Simulation summary

crystal	system	functional	remark	vacuum level at the polarization's positive face minus that at its negative face [eV]
a free-standing (011) film of 8 cation layers cut from polar orthorhombic (Pca21) HfO2	polar axis c, with 1 × (NH2⁻ added on the positive face and H⁺ added on the negative face) per 37 Å² cell	HSE06 on r2SCAN+rVV10 geometries	not checked against measurements; sensitive to the arrangement of H	1.12